Calculated properties

HSE run on ZrSn (space group F-43m) finished: theoretical band gap = 0.59 eV
r2SCAN+rVV10 run on ScHBr (space group R-3m) finished: volume = 17.0 Å³ per atom
G0W0 with spin-orbit coupling run on RbClF₂ (space group I4/mcm) finished: theoretical band gap = 7.31 eV
r²SCAN run on Li₂PdAl (space group F-43m) finished: net moment = 0.00 μB per atom
r2SCAN+rVV10, from the Fermi surface run on ScZn₂ (space group P6/mmm) finished: mean plasma frequency = 5.71 eV
r2SCAN, of the electrons alone, at long wavelengths run on AgPbMgF₅ (space group Pbcn) finished: refractive index = 1.757, birefringence = 0.048
r2SCAN+rVV10 run on Na₁₆In₂S₇ (space group I4/mmm) finished: density = 2.34 g/cm³, energy above competing phases = 36 meV/atom, cohesive energy = 2.87 eV/atom, states at Fermi level = 0.10 per eV per atom
GGA-PBE run on Pt₂ZnAl₂Si (space group P-4m2) finished: volume = 17.1 Å³ per atom